compound, case, method, remark, result
amorphous InGaZnO4 of low density (5.53 g/cm³), "O atom (bonded to 1 Ga and 2 Zn; 3.65 Å from the defect) at an O vacancy holding one H (charge +1; as H on metal; the missing O was bonded to 1 In and 2 Ga; nearest metals Ga at 1.8 Å, Ga at 1.8 Å, In at 2.2 Å, Zn at 3.4 Å and In at 3.4 Å)", HSE06 on r²SCAN geometries, such values missed their lab check; a learned potential made the glass, ¹⁷O quadrupolar coupling constant C_Q 4.72 MHz
amorphous In-Ga-Zn-O (In:Ga:Zn = 2:2:1), "O atom (bonded to 1 In and 2 Ga; 3.40 Å from the defect) at interstitial H (charge -1; as H on metal; nearest metals Ga at 1.7 Å, Zn at 1.8 Å, Zn at 2.7 Å, Ga at 3.0 Å and Ga at 3.1 Å)", LAK on r²SCAN geometries, such values missed their lab check; a learned potential made the glass; usually not the lowest form at this charge, ¹⁷O quadrupolar coupling constant C_Q -5.42 MHz
amorphous In-Ga-Zn-O (In:Ga:Zn = 4:2:3), "O atom (bonded to 1 In and 3 Zn; 2.87 Å from the defect) at interstitial H (charge -1; as a hydroxyl; nearest metals Zn at 2.7 Å, Ga at 2.7 Å, Zn at 2.7 Å, In at 2.8 Å and In at 3.0 Å)", HSE06 on r²SCAN geometries, "such values missed their lab check; a learned potential made the glass; metals trap two of the electrons, and in HSE06 such forms are almost never as stable as charge +1; includes a lasting rearrangement of the glass", ¹⁷O quadrupolar coupling constant C_Q 2.37 MHz
amorphous In-Zn mixed oxide with a molar In-to-Zn ratio of 1:1, "O atom (bonded to 2 In and 2 Zn; 2.78 Å from the defect) at an O vacancy holding two H (charge 0; as two H on metals; the missing O was bonded to 2 In and 1 Zn; nearest metals Zn at 1.9 Å, In at 2.0 Å, In at 2.1 Å, In at 3.1 Å and In at 3.4 Å)", LAK on r²SCAN geometries, such values missed their lab check; a learned potential made the glass; includes a lasting rearrangement of the glass, ¹⁷O quadrupolar coupling constant C_Q 2.01 MHz
amorphous Ga-Zn mixed oxide with a molar Ga-to-Zn ratio of 1:1, "O atom (bonded to 2 Ga and 2 Zn; 3.57 Å from the defect) at interstitial H (charge +1; as a hydroxyl; nearest metals Zn at 2.4 Å, Zn at 2.4 Å, Zn at 2.5 Å, Ga at 2.6 Å and Ga at 2.7 Å)", LAK on r²SCAN geometries, such values missed their lab check; a learned potential made the glass; includes a lasting rearrangement of the glass, ¹⁷O quadrupolar coupling constant C_Q 3.45 MHz
amorphous In-Ga-Zn-O (In:Ga:Zn = 1:1:2), "O atom (bonded to 2 Ga and 1 Zn; 3.94 Å from the defect) at interstitial H (charge -1; as a hydroxyl; nearest metals Zn at 2.6 Å, Zn at 2.6 Å, Ga at 2.6 Å, Ga at 2.6 Å and In at 2.9 Å)", HSE06 on r²SCAN geometries, "such values missed their lab check; a learned potential made the glass; metals trap two of the electrons, and in HSE06 such forms are almost never as stable as charge +1; includes a lasting rearrangement of the glass", ¹⁷O quadrupolar coupling constant C_Q 4.00 MHz
amorphous In-Ga-Zn-O (In:Ga:Zn = 3:1:1), "O atom (bonded to 4 In; 2.66 Å from the defect) at an O vacancy holding one H (charge -1; as H on metal; the missing O was bonded to 3 In; nearest metals In at 1.8 Å, In at 1.9 Å, In at 2.1 Å, Ga at 3.5 Å and In at 3.7 Å)", r2SCAN, "such values missed their lab check; a learned potential made the glass; it may ionize in a larger cell; metals trap two of the electrons, and in HSE06 such forms are almost never as stable as charge +1", ¹⁷O quadrupolar coupling constant C_Q -3.55 MHz; electric field gradient asymmetry parameter 0.81
amorphous In-Ga-Zn-O (In:Ga:Zn = 10:1:1), "O atom (bonded to 3 In; to 4 In without the defect; 3.00 Å from the defect) at an O vacancy (charge +2; the missing O was bonded to 2 In and 1 Ga; nearest metals In at 2.0 Å, In at 2.2 Å, Ga at 2.3 Å, In at 3.6 Å and Zn at 3.8 Å)", r2SCAN, such values missed their lab check; a learned potential made the glass; includes a lasting rearrangement of the glass, ¹⁷O quadrupolar coupling constant C_Q 5.18 MHz; electric field gradient asymmetry parameter 0.67
amorphous In-Ga-Zn-O (In:Ga:Zn = 1:1:4), "O atom (bonded to 1 In, 1 Ga and 2 Zn at 1.87 to 2.33 Å), defect-free, quenched sample 4", LAK on r²SCAN geometries, "such values missed their lab check; a learned potential made the glass; the sign means little, as η is near 1", ¹⁷O quadrupolar coupling constant C_Q -2.70 MHz
amorphous In-Ga-Zn-O (In:Ga:Zn = 1:3:2), "O atom (bonded to 3 Ga; 3.01 Å from the defect) at an O vacancy (charge +2; the missing O was bonded to 1 Ga and 2 Zn; nearest metals Zn at 2.4 Å, Zn at 2.6 Å, Ga at 2.8 Å, Ga at 3.4 Å and Ga at 3.4 Å)", LAK on r²SCAN geometries, such values missed their lab check; a learned potential made the glass, ¹⁷O quadrupolar coupling constant C_Q 5.74 MHz
amorphous Ga₂O₃, "O atom (bonded to 4 Ga; 3.14 Å from the defect) at interstitial H (charge -1; as a hydroxyl; nearest metals Ga at 2.6 Å, Ga at 2.6 Å, Ga at 2.8 Å, Ga at 2.8 Å and Ga at 2.9 Å)", HSE06 on r²SCAN geometries, "such values missed their lab check; a learned potential made the glass; metals trap two of the electrons, and in HSE06 such forms are almost never as stable as charge +1", ¹⁷O quadrupolar coupling constant C_Q 2.91 MHz
amorphous In-Ga-Zn-O (In:Ga:Zn = 2:1:1), "O atom (bonded to 3 In; 2.84 Å from the defect) at interstitial H (charge -1; as H on metal; nearest metals Ga at 1.5 Å, In at 2.3 Å, In at 2.9 Å, In at 3.1 Å and In at 3.3 Å)", LAK on r²SCAN geometries, such values missed their lab check; a learned potential made the glass; usually not the lowest form at this charge; includes a lasting rearrangement of the glass, ¹⁷O quadrupolar coupling constant C_Q 5.27 MHz
amorphous In-Ga-Zn-O (In:Ga:Zn = 4:1:1), "O atom (bonded to 3 In and 1 Ga at 1.92 to 2.35 Å), defect-free, quenched sample 3", HSE06 on r²SCAN geometries, such values missed their lab check; a learned potential made the glass, ¹⁷O quadrupolar coupling constant C_Q -2.80 MHz
amorphous In-Ga-Zn-O (In:Ga:Zn = 1:4:1), "O atom (bonded to 1 In and 3 Ga; 3.87 Å from the defect) at an O vacancy (charge +2; the missing O was bonded to 3 Ga; nearest metals Ga at 2.0 Å, Ga at 2.1 Å, Ga at 2.2 Å, Ga at 2.9 Å and Ga at 3.5 Å)", r2SCAN, "such values missed their lab check; a learned potential made the glass; includes a lasting rearrangement of the glass; the sign means little, as η is near 1", ¹⁷O quadrupolar coupling constant C_Q -2.08 MHz; electric field gradient asymmetry parameter 0.97
amorphous Ga-Zn mixed oxide with a molar Ga-to-Zn ratio of 5:1, "O atom (bonded to 2 Ga and 1 Zn; 3.01 Å from the defect) at an O vacancy (charge 0; the missing O was bonded to 3 Ga; nearest metals Ga at 1.4 Å, Ga at 1.5 Å, Ga at 2.1 Å, Ga at 3.2 Å and Ga at 3.3 Å)", LAK on r²SCAN geometries, such values missed their lab check; a learned potential made the glass, ¹⁷O quadrupolar coupling constant C_Q 5.09 MHz
amorphous In-Ga mixed oxide with a molar In-to-Ga ratio of 1:5, "O atom (bonded to 1 In and 3 Ga; 3.67 Å from the defect) at interstitial H (charge +1; as a hydroxyl; nearest metals Ga at 2.4 Å, Ga at 2.6 Å, In at 2.7 Å, Ga at 2.9 Å and Ga at 3.6 Å)", r2SCAN, "such values missed their lab check; a learned potential made the glass; the sign means little, as η is near 1", ¹⁷O quadrupolar coupling constant C_Q -1.64 MHz; electric field gradient asymmetry parameter 0.98
amorphous In-Ga mixed oxide with a molar In-to-Ga ratio of 1:1, "O atom (bonded to 2 In and 1 Ga; 2.83 Å from the defect) at an O vacancy (charge 0; the missing O was bonded to 1 In and 2 Ga; nearest metals Ga at 1.5 Å, Ga at 1.6 Å, In at 2.3 Å, In at 3.5 Å and Ga at 3.6 Å)", r2SCAN, such values missed their lab check; a learned potential made the glass; includes a lasting rearrangement of the glass, ¹⁷O quadrupolar coupling constant C_Q 5.86 MHz; electric field gradient asymmetry parameter 0.36
amorphous In₂O₃, "O atom (bonded to 4 In; 3.52 Å from the defect) at interstitial H (charge +1; as a hydroxyl; nearest metals In at 2.9 Å, In at 2.9 Å, In at 2.9 Å, In at 3.1 Å and In at 3.1 Å)", LAK on r²SCAN geometries, such values missed their lab check; a learned potential made the glass, ¹⁷O quadrupolar coupling constant C_Q -1.80 MHz
amorphous In-Ga-Zn oxide (In:Ga:Zn = 5:1:3), "O atom (bonded to 3 In and 2 Zn at 2.01 to 2.61 Å), defect-free, quenched sample 2", r²SCAN with semicore states, such values missed their lab check; a learned potential made the glass, ¹⁷O quadrupolar coupling constant C_Q 3.50 MHz
amorphous In-Ga mixed oxide with a molar In-to-Ga ratio of 1:2, "O atom (bonded to 2 Ga; 1.88 Å from the defect) at interstitial H (charge +1; as a hydroxyl; nearest metals Ga at 2.4 Å, In at 2.5 Å, Ga at 2.6 Å, In at 2.7 Å and Ga at 2.8 Å)", HSE06 on r²SCAN geometries, such values missed their lab check; a learned potential made the glass, ¹⁷O quadrupolar coupling constant C_Q -4.78 MHz
amorphous In-Ga-Zn-O (In:Ga:Zn = 1:2:1), "O atom (bonded to 1 In, 1 Ga and 1 Zn; 3.04 Å from the defect) at an O vacancy (charge +2; the missing O was bonded to 1 Ga and 3 Zn; nearest metals Zn at 2.2 Å, Zn at 2.4 Å, Ga at 2.7 Å, Zn at 2.9 Å and In at 3.5 Å)", LAK on r²SCAN geometries, such values missed their lab check; a learned potential made the glass, ¹⁷O quadrupolar coupling constant C_Q 4.30 MHz
amorphous In-Ga-Zn-O (In:Ga:Zn = 5:1:6), "O atom (bonded to 2 In and 2 Zn at 2.06 to 2.14 Å), defect-free, quenched sample 1", r²SCAN with semicore states, such values missed their lab check; a learned potential made the glass, ¹⁷O quadrupolar coupling constant C_Q -2.79 MHz
amorphous In-Ga oxide (In:Ga = 3:1), "O atom (bonded to 3 In and 1 Ga at 1.82 to 2.48 Å), defect-free, quenched sample 4", HSE06 on r²SCAN geometries, such values missed their lab check; a learned potential made the glass, ¹⁷O quadrupolar coupling constant C_Q -3.59 MHz
amorphous In-Ga-Zn oxide (In:Ga:Zn = 1:3:6), "O atom (bonded to 1 In, 2 Ga and 1 Zn at 1.87 to 2.42 Å), defect-free, quenched sample 4", LAK on r²SCAN geometries, such values missed their lab check; a learned potential made the glass, ¹⁷O quadrupolar coupling constant C_Q 2.42 MHz